With r²SCAN+rVV10, we obtain for a 5-layer stack of WSe2 in AbA BcB AbA BcB AbA stacking (sites lettered from the bottom, anions in capitals) (remark: not checked against measurements) a calculated band-gap energy of 1.25 eV.

With DFT-LDA, we obtain for antipolar orthorhombic (Pbca) Hf0.5Zr0.5O2 doped with 6.25 cat.% La, charge-compensated by oxygen vacancies on 1.56% of the O sites (clamped to the polar phase's (001) plane at -1% biaxial strain, in its own lowest orientation, one quasi-random Hf15Zr15La2O63 cell) (remark: not checked against measurements) a calculated band-gap energy (counting any defect levels) of 3.57 eV.

With r²SCAN+rVV10, we obtain for monoclinic ZrO2 (P21/c) alloyed with Ge at 6.25% of the metal sites (clamped to the polar phase's (111) plane at -1% biaxial strain, in its own lowest orientation, one quasi-random Zr30Ge2O64 cell) (remark: not checked against measurements; the monoclinic phase is strongly distorted) a calculated band-gap energy (counting any defect levels) of 4.47 eV.

Calculations on (Zn + F)-doped rutile TiO2 (8-f.u. cell, 1 Ti replaced with Zn, 2 O replaced with F) (lowest arrangement found, stress-free, space group C2/m) with HSE06 on r²SCAN+rVV10 geometries (remark: not checked against measurements) yield a calculated band-gap energy of 3.75 eV.

Calculations on perovskite-phase SrTiO3 with Ca occupying 2 of the Sr sites in 8 formula units (one quasi-random cell, stress-free, space group Pmm2) with DD-PBE0 on r²SCAN+rVV10 geometries (remark: not checked against measurements) yield a calculated band-gap energy of 3.57 eV.

With hybrid DFT (HSE06), we obtain for wurtzite GaN with a Sc cation site fraction of 25% and every dopant column along c fully occupied (stress-free, Ga36Sc12N48 cell) (remark: this method missed its lab check) a calculated band-gap energy (counting any defect levels) of 3.65 eV.

With DFT (PBEsol), we obtain for antipolar orthorhombic (Pbca) Hf0.5Zr0.5O2 doped with 6.25 cat.% Sc, charge-compensated by oxygen vacancies on 1.56% of the O sites (clamped to the polar phase's (001) plane at -2% biaxial strain, in its own lowest orientation, one quasi-random Hf15Zr15Sc2O63 cell) (remark: not checked against measurements) a calculated band-gap energy (counting any defect levels) of 3.61 eV.

Calculations on wurtzite AlN with Gd on 8.33% of the cation sites (stress-free, one quasi-random Al44Gd4N48 cell) with HSE06 on r²SCAN+rVV10 geometries (remark: this method missed its lab check; 4f levels left out) yield a calculated band-gap energy (counting any defect levels) of 4.82 eV.